r2SCAN+rVV10 predicts that F-43m BeSe(100) on Pm-3m SrMnO3(100) has a work of separation of 2.19 J/m², a shortest distance across of 1.48 Å and an interface dipole of -0.703 eV.
DFT-r2SCAN predicts that amorphous NbTaO5 on a 4H-SiC substrate (remark: a learned potential made the glass) has an insulator density of 5.04 g/cm³ and an insulator's optical permittivity of 3.92.
DFT-r2SCAN predicts that pyrite-type MgO2 has a strain at the best match to 4H-SiC(0001) that keeps its symmetry of 10.0 %, a smallest cell that fits 4H-SiC(0001) within 2% of 156 Å², a strain at the best simple match to 4H-SiC(0001) that keeps its symmetry of 10.0 % and a strain at the best simple match to 4H-SiC(0001) of 10.0 %.
r2SCAN+rVV10 predicts that a fcc Cu (100)/cubic ScN (100) junction has a shortest distance across of 2.05 Å and an interface dipole of 1.31 eV.
r2SCAN+rVV10 gives CdCl2/Bi2Te3 bilayer a binding energy of 10.2 meV/Å², a spacing of 3.57 Å and an interface dipole of -0.0680 eV.
r2SCAN+rVV10 gives a hexagonal CdSe (11-20)/trigonal CaSb2O6 (10-12) junction a work of separation of 0.832 J/m², a shortest distance across of 2.24 Å and an interface dipole of 0.154 eV.
r2SCAN+rVV10 with HSE06 band edges predicts that the cubic YIr2 (110)/tetragonal Ga2AsP (112) [zincblende (110)] contact (remark: this method failed a lab check: a barrier's change between two metals on one substrate) has an electron barrier of 1.08 eV and a hole barrier of 0.679 eV.
r2SCAN+rVV10 with HSE06 band edges predicts that Bi (0001) on a matlockite-type BiOCl (001) substrate has an electron barrier of -0.00976 eV.
r2SCAN+rVV10 with HSE06 band edges predicts that I4/mmm Ba2ZrS4(110) on Cmc21 Cs2Se3(110) has a valence offset (film less substrate) of -0.950 eV and a conduction offset (film less substrate) of -1.23 eV.
r2SCAN+rVV10 predicts that a hcp Lu (0001)/hexagonal WS2 (0001) junction has a shortest distance across of 2.65 Å and an interface dipole of -1.21 eV.
r2SCAN+rVV10 predicts that the SnS2 monolayer/Y (0001) interface (remark: the sheet didn't stay whole) has a unrelaxed work of separation of 9.27 J/m², a spacing of 1.45 Å, a work function of the contact of 3.33 eV and a change of vacuum level on adding the sheet of 3.03 eV.
r2SCAN+rVV10 predicts that a monoclinic Sr2B2O5 (101)/monoclinic Ag2ZnSiO4 (010) junction has a work of separation of 1.10 J/m², a shortest distance across of 2.01 Å and an interface dipole of -3.13 eV.
r2SCAN+rVV10 gives a fcc Au (110)/rhombohedral RbYS2 (10-14) junction a shortest distance across of 2.42 Å and an interface dipole of 2.04 eV.
r2SCAN+rVV10 with HSE06 band edges gives Os (0001) on a fluorite-type CaF2 (110) substrate an electron barrier of 4.59 eV.
r2SCAN+rVV10 with HSE06 band edges predicts that MgI2/Mo0.5W0.5Te2 bilayer has an electron barrier from the lower sheet into the upper of 1.08 eV.
r2SCAN+rVV10 gives P63/mmc Ti(0001) on C2/c BiVO4(110) (remark: this method failed a lab check: work of separation) a work of separation of 4.45 J/m².
r2SCAN+rVV10 with HSE06 band edges gives Fm-3m Au(111) on P63/mmc Sc2O2S(0001) (remark: this method failed a lab check: a barrier's change between two metals on one substrate) an electron barrier of 1.70 eV and a hole barrier of 1.55 eV.
r2SCAN+rVV10 predicts that a cubic FeCo (110)/tetragonal BaS3 (100) junction (remark: this method failed a lab check: work of separation) has a work of separation of 2.53 J/m².
r2SCAN+rVV10 with HSE06 band edges predicts that W (110) on an Al2O3 (0001) (corundum type) substrate has an electron barrier of 4.87 eV. Experimentally, W on Al2O3 has a Schottky barrier for electrons of 3.9 eV (film, STM hot-electron injection).
r2SCAN+rVV10 with HSE06 band edges predicts that Fm-3m SrF2(110) on P-4m2 InGaP2(100) [zincblende (110)], fit 3 has a valence offset (film less substrate) of -4.65 eV and a conduction offset (film less substrate) of 2.64 eV.
r2SCAN+rVV10 gives Pb2TeSe in R-3m a shear modulus of 29 GPa and a Young's modulus of 72 GPa.
r2SCAN+rVV10 with HSE06 band edges gives Rh(001) on Li2CO3(001) (zabuyelite structure) an electron barrier of 4.17 eV.
r2SCAN+rVV10 with HSE06 band edges predicts that cubic SrO (100) with a tetragonal SrTiN2 (001) overlayer has a valence offset (film less substrate) of 1.77 eV and a conduction offset (film less substrate) of -1.08 eV.
r2SCAN+rVV10 with HSE06 band edges predicts that tetragonal BaO2 (001) with an orthorhombic ZnGeN2 (010) overlayer has a valence offset (film less substrate) of 1.20 eV and a conduction offset (film less substrate) of 0.609 eV.